PbNi₆Y₁₂ [Im3̄]; DFT-r2SCAN; closest Ni–Ni contact distance: 2.34 Å; Y–Ni nearest-neighbor distance: 2.66 Å; Y–Pb nearest-neighbor distance: 3.50 Å
Pt₅SrSi₂ [Immm]; DFT-r2SCAN; elastic constant C44: 52.5 GPa; elastic constant C55: 104 GPa; elastic constant C66: 69.9 GPa
Sr2La6Cu3IrO16 [C2/m]; r²SCAN+U; Cu–O nearest-neighbor distance: 1.91 Å; Ir–O nearest-neighbor distance: 1.97 Å; La–O nearest-neighbor distance: 2.29 Å; Sr–O nearest-neighbor distance: 2.39 Å
RbO₆F₂ [C2/m]; r²SCAN+rVV10; mean atomic volume: 15.8 Å³/atom